Calculated properties

- In on Hf's site near the interface of amorphous HfO2 on amorphous In2O3, 2.2 Å into the amorphous HfO2 from interface 1, at a site bonded to 6 O: TASK (remark: one site in one model; involves a charge at which the stack's own anions bond to each other; the same calculation in HSE06 missed its lab check) transition level above valence band of amorphous In2O3 (+1/-1) 0.51 eV